DFT results

P43212 Cu2S(100) on Fm-3m CeO2(110) was studied in r2SCAN+rVV10, where its ideal work of separation equals 0.818 J/m^2, its shortest nearest-neighbour distance across the interface equals 1.81 angstrom and its potential step due to the interface dipole equals 2.21 eV.
Within a dielectric-dependent hybrid + SOC, the LaAl0.5In0.5O3/NaTaO3 heterojunction grown on NaTaO3(001) is found to have a band offset VBM(LaAl0.5In0.5O3) − VBM(NaTaO3) of 0.302 eV, a theoretical band gap E_g of LaAl0.5In0.5O3 of 6.50 eV and a theoretical band gap E_g of NaTaO3 of 4.48 eV.
F-43m CdTe(111)B grown on R-3c RhF3(0001) was studied in r2SCAN+rVV10, where its ideal work of separation equals 1.87 J/m^2, its shortest nearest-neighbour distance across the interface equals 2.08 angstrom and its potential step due to the interface dipole equals -2.18 eV.
Within r2SCAN+rVV10 with HSE06 band edges, R-3m NaYS2(0001) covered by Fm-3m CaF2(111) is found to have a band offset VBM(CaF2) − VBM(NaYS2) of -4.56 eV and a band offset CBM(CaF2) − CBM(NaYS2) of 1.75 eV.
In0.1875Al0.8125As/Al0.6875Ga0.3125Sb on AlAs0.4375Sb0.5625(001) was studied in HSE06 + SOC, where its band offset CBM(Al0.6875Ga0.3125Sb) − CBM(In0.1875Al0.8125As) equals 0.243 eV, its band offset VBM(In0.1875Al0.8125As) − VBM(Al0.6875Ga0.3125Sb) equals -0.830 eV, its theoretical band gap E_g of In0.1875Al0.8125As equals 1.65 eV and its theoretical band gap E_g of Al0.6875Ga0.3125Sb equals 1.07 eV.
Within r²SCAN, C3 Nb1 Ti5 in C2/m is found to have a ρ_calc of 5.10 g cm⁻³, an energy above the convex hull of competing phases of 42 meV per atom, a cohesive energy E_c of 6.56 eV/atom and a N(E_F) of 0.56 per eV per atom.
the CdI2/HfSSe vdW heterojunction was studied in HSE06 with r2SCAN's spin-orbit shift, where its theoretical band gap E_g of HfSSe equals 1.41 eV and its theoretical band gap E_g of CdI2 equals 3.12 eV.
Im-3m W(110) grown on F-43m BeS(110) was studied in r2SCAN+rVV10, where its shortest nearest-neighbour distance across the interface equals 2.41 angstrom and its potential step due to the interface dipole equals 0.465 eV.